Simulation summary

PW6B95-D3(BJ)//ωB97X-D3(BJ) predicts that gaseous RuO(CH3)Cp(CO) (remark: the singlet is spin-contaminated, so the true gap may be twice this) has an E(singlet) − E(triplet) of 10.9 kJ/mol.
ωB97M-V//ωB97X-D3(BJ) predicts that gaseous Mo(HCOO)CpCl2 (remark: the singlet is spin-contaminated, so the true gap may be twice this) has an E(singlet) − E(triplet) of 26.9 kJ/mol.